Computed values

According to r2SCAN+rVV10, a proton bound to O at the head-to-tail 90° domain wall on (011) in polar orthorhombic (Pca21) Hf0.5Zr0.5O2 (a twin that exchanges b and c, by the operation (a,c,b), cations ordered in planes that alternate along a, charge +1, defect at (0.25, 0.75, 0.75) of the non-polar parent's cell, 3-fold O site, one defect per 75 Å² of wall) (remark: not checked against measurements; the periodic cell distorts the wall's potential step; uncorrected for its images' field, which can attract the wall) has an abs(ΔE) between the two domains of 0.000 eV.